Calculated properties

SCAN0 predicts that orthorhombic Ba<sub>5</sub>SrTa<sub>2</sub>N<sub>6</sub> (Amm2) (remark: doubtful: it includes the strain energy of another functional's geometry) has a mixing enthalpy with respect to Cmcm Sr<sub>3</sub>TaN<sub>3</sub> and Cmcm Ba<sub>3</sub>TaN<sub>3</sub> of 14.58 meV per atom.